Simulation summary

Ba3CdTe2O9 (P-3m1, trigonal) | r²SCAN | spectral reflectance R(λ) at 450 nm: 10 % | spectral reflectance R(λ) at 550 nm: 9 % | spectral reflectance R(λ) at 633 nm: 12 % | spectral reflectance R(λ) at 650 nm: 16 %
La10Si8N3 (P-62m, hexagonal) | r²SCAN | real permittivity ε′ at 633 nm: 6.2 | imaginary part of the dielectric constant at a wavelength of 633 nm: 16
CaAuAl (P4/nmm) | r²SCAN | partial DOS of Ca 3d states at EF per eV and Ca atom: 0.50 | partial DOS of Au 5d states at EF per eV and Au atom: 0.070 | partial DOS of Al 3p states at EF per eV and Al atom: 0.51
In5GaSn2 (Pbam, orthorhombic) | r²SCAN | optical absorption per unit volume of a small spherical particle in water between 400 and 700 nm: 3.6 μm²/μm³ | optical absorption per unit volume of a small spherical particle in water between 700 and 1350 nm: 0.92 μm²/μm³
Cs2RbNbBr8 (P2/m, monoclinic) | r2SCAN+rVV10 | ΔEf: -1.44 eV per atom
Heusler Co2VAl | r²SCAN | volume: 11.7 Å³/atom
Ca2YPt7P3 (I-4m2, tetragonal) | r²SCAN | interband ε2 at 3 eV: 13 | interband ε2 at 5 eV: 7.6
Y2PdTe (Cmcm, orthorhombic) | r2SCAN+rVV10 | ΔEf: -1.20 eV per atom